{"compound": "CH2CHCCH adsorbed on Si/Ti-terminated C54-TiSi2(131) (axes a < b < c)", "method": "rev-vdW-DF2", "zero-point energy change on adsorption (ΔZPE) [eV]": 0.03, "q_Bader(ads) [e]": -2.12, "adsorbate-induced work function change, one adsorbate per 1.11 nm² [eV]": -0.05, "ω_max of the adsorbate (harmonic) [cm-1]": 3131}